GaGe8As in Imm2 by DFT-HSE06 => calculated band gap 0.74 eV